crystal & symmetry & system & functional & remark & result \\
\hline
rutile MgF$_2$ & - & sulfur dopant on a fluorine site & HSE & the host's gap may be too narrow; not checked against measurements & donor level (+1/0) above E$_v$ 3.10 eV; donor level (+1/0) below E$_c$ 6.37 eV; acceptor level (0/-1) above E$_v$ 5.64 eV; acceptor level (0/-1) below E$_c$ 3.83 eV \\
HfZrO$_4$ & Pc & interstitial hydrogen atom next to an interstitial hydrogen atom, an ordered alloy, in its lowest form at each charge & r²SCAN & not checked against measurements & transition level (0/-2) above E$_v$ 3.18 eV; d(E$_T$ − E$_V$)/dp, 0/-2 level 3 meV/GPa; shift per unit pressure of the (0/-2) trap depth measured from the conduction band edge, E$_C$ − E$_T$ 10 meV/GPa \\
GaN & - & barium dopant on a gallium site & G0W0 from r2SCAN + r2SCAN relaxation energies & the host's gap may be too narrow; not converged with the cell's size; not checked against measurements & acceptor level (0/-1) above E$_v$ 1.13 eV \\
polar orthorhombic HfO$_2$ & Pca2$_1$ & nitrogen dopant on an oxygen site next to an aluminum dopant on a hafnium site, in its lowest form at each charge & r²SCAN & not checked against measurements & transition level (+3/+1) above E$_v$ 1.15 eV; d(E$_T$ − E$_V$)/dp, +3/+1 level -3 meV/GPa; shift per unit pressure of the (+3/+1) trap depth measured from the conduction band edge, E$_C$ − E$_T$ 14 meV/GPa \\
3C-SiC & F$\bar{4}$3m & rhodium dopant on a silicon site & HSE & less sure for a partly filled d or f shell; a lower state may be missing & donor level (+1/0) above E$_v$ 1.69 eV; donor level (+1/0) below E$_c$ 0.54 eV \\
β-Si3N4 & P63/m & Sn on Si's site & r2SCAN with HSE06 band edges & the host's gap may be too narrow & transition level (0/-2) above E$_v$ 4.25 eV; transition level (0/-2) below E$_c$ 1.51 eV \\
Ge_S point defect in unsupported puckered 2D GeS & - & - & dielectric-dependent range-separated hybrid r2SCAN & the defect holds the carrier little better than the perfect sheet does; an unsure charge correction; a charge is only barely stable; such values missed their lab check & double acceptor level (-1/-2) above E$_v$ 3.13 eV; double acceptor level (-1/-2) below E$_c$ 0.33 eV; vacuum-aligned ε(-1/-2) -3.02 eV \\
cubic CaF$_2$ & - & interstitial boron atom & HSE & a lower state may be missing; the host's gap may be too narrow; this method missed its lab check & transition level (-1/-3) above E$_v$ 8.84 eV; transition level (-1/-3) below E$_c$ 0.60 eV \\
Ge atom inserted into amorphous Si$_3$N$_4$ & - & mean over cells' lowest sites & r²SCAN & not checked against measurements; a learned potential made the glass; the guest binds to a flaw of the glass in some cells & transition level (+2/0) above E$_v$ 1.24 eV \\
single N-for-O substitution in an amorphous InGaZnO$_4$ model obtained by cooling at 270 K ps⁻¹ & - & at an O site originally bonded to Ga at 1.82 Å, In at 2.13 Å, In at 2.18 Å & HSE & a learned potential made the glass; not checked against measurements, and a related check on crystals missed; one site in one model & transition level (+1/-1) above E$_v$ 1.62 eV \\
monoclinic ZrO$_2$ & - & native zirconium interstitial, in its lowest form at each charge & HSE & not checked against measurements & triple donor level (+3/+2) above E$_v$ 3.65 eV; d(E$_T$ − E$_V$)/dp, +3/+2 level -21 meV/GPa; shift per unit pressure of the (+3/+2) trap depth measured from the conduction band edge, E$_C$ − E$_T$ 17 meV/GPa \\
low quartz (SiO$_2$) & - & phosphorus dopant on an oxygen site, in its lowest form at each charge & r²SCAN & not checked against measurements & acceptor level (0/-1) above E$_v$ 4.07 eV; d(E$_T$ − E$_V$)/dp, 0/-1 level 27 meV/GPa; shift per unit pressure of the (0/-1) trap depth measured from the conduction band edge, E$_C$ − E$_T$ 66 meV/GPa \\
Al adsorbed on free-standing monolayer 1T-ZrSe$_2$ & - & - & HSE & such values missed their lab check & double donor level (+2/+1) above E$_v$ 0.30 eV; double donor level (+2/+1) below E$_c$ 0.91 eV; vacuum-aligned ε(+2/+1) -5.88 eV \\
c-BN & - & interstitial hydrogen atom, in its lowest form at each charge & HSE & not checked against measurements & acceptor level (0/-1) above E$_v$ 3.96 eV; d(E$_T$ − E$_V$)/dp, 0/-1 level -3 meV/GPa; shift per unit pressure of the (0/-1) trap depth measured from the conduction band edge, E$_C$ − E$_T$ 7 meV/GPa \\
A-type La$_2$O$_3$ & - & boron dopant on an oxygen site, on the 1a site with 6 La + 6 O neighbours at a mean 2.94 Å & DD-RSH-CAM & r2SCAN misplaces the host's 4f levels; the host's gap may be too wide & transition level (+3/+1) above E$_v$ 4.33 eV; transition level (+3/+1) below E$_c$ 1.95 eV; transition level (+1/-1) above E$_v$ 4.54 eV; transition level (+1/-1) below E$_c$ 1.74 eV; double acceptor level (-1/-2) above E$_v$ 4.93 eV; double acceptor level (-1/-2) below E$_c$ 1.35 eV \\
C-type Dy$_2$O$_3$ & - & interstitial tungsten atom & r2SCAN with HSE06 band edges & a lower state may be missing; spin-orbit coupling matters here, and is left out; less sure for a partly filled d or f shell; an unsure finite-size correction; the host's gap may be too narrow & transition level (+6/+5) above E$_v$ 1.51 eV; transition level (+6/+5) below E$_c$ 3.94 eV \\
Pt adsorbed on free-standing monolayer 1T-HfS$_2$ & - & - & rev-vdW-DF2 & such values missed their lab check & double donor level (+2/+1) above E$_v$ -0.47 eV; double donor level (+2/+1) below E$_c$ 1.69 eV; vacuum-aligned ε(+2/+1) -6.99 eV; donor level (+1/0) above E$_v$ -0.03 eV; donor level (+1/0) below E$_c$ 1.25 eV; vacuum-aligned ε(+1/0) -6.55 eV \\
MgO & - & platinum dopant on a magnesium site & G0W0 from r2SCAN + r2SCAN relaxation energies & spin-orbit coupling matters here, and is left out; less sure for a partly filled d or f shell; the host's gap may be too narrow; not converged with the cell's size; not checked against measurements & double acceptor level (-1/-2) above E$_v$ 6.18 eV \\
sinoite (Si$_2$ON$_2$) & - & interstitial platinum atom & HSE & a lower state may be missing; spin-orbit coupling matters here, and is left out; less sure for a partly filled d or f shell; the host's gap may be too narrow; this method missed its lab check & double donor level (+2/+1) above E$_v$ 1.38 eV; double donor level (+2/+1) below E$_c$ 5.22 eV; donor level (+1/0) above E$_v$ 2.52 eV; donor level (+1/0) below E$_c$ 4.07 eV; transition level (0/-2) above E$_v$ 4.49 eV; transition level (0/-2) below E$_c$ 2.10 eV \\
Bi-for-W substitution in a freestanding 2H-phase WSe$_2$ monolayer & - & - & r2SCAN+rVV10 & such values missed their lab check & double acceptor level (-1/-2) above E$_v$ 1.95 eV; double acceptor level (-1/-2) below E$_c$ -0.25 eV; vacuum-aligned ε(-1/-2) -3.40 eV \\
InAl$_7$N$_8$ & Cm & interstitial hydrogen atom, an ordered alloy & DD-RSH-CAM & a lower state may be missing; this method missed its lab check & transition level (+1/-1) above E$_v$ 3.81 eV; transition level (+1/-1) below E$_c$ 1.41 eV \\
interstitial oxygen in amorphous gallium zinc oxide (Ga:Zn = 1:5) & - & at a site where it rests at charge 0 as a peroxide ion, with O bonded to Zn at 1.99 Å, Zn at 2.02 Å, and O bonded to Zn at 2.05 Å, Zn at 2.12 Å & HSE & a learned potential made the glass; not checked against measurements, and a related check on crystals missed; one site in one model & transition level (0/-2) above E$_v$ 1.26 eV \\
Al$_7$BN$_8$ & Cm & interstitial oxygen atom, an ordered alloy & G0W0 from r2SCAN + r2SCAN relaxation energies & a lower state may be missing; the host's gap may be too narrow; the guest may have taken a host atom's site; not converged with the cell's size; not checked against measurements & donor level (+1/0) above E$_v$ 1.97 eV \\
diamond cubic Si & Fd-3m & Au on Si's site next to In on Si's site, net spin 1 μB at charge -1 and 0 μB at charge -2 & r²SCAN & one charge would lose its carrier to a band; this method missed its lab check & double acceptor level (-1/-2) above E$_v$ 0.90 eV; double acceptor level (-1/-2) below E$_c$ -0.12 eV \\